First-principles data

r²SCAN predicts that WScC2 (space group #166) has a formation energy of -0.48 eV per atom.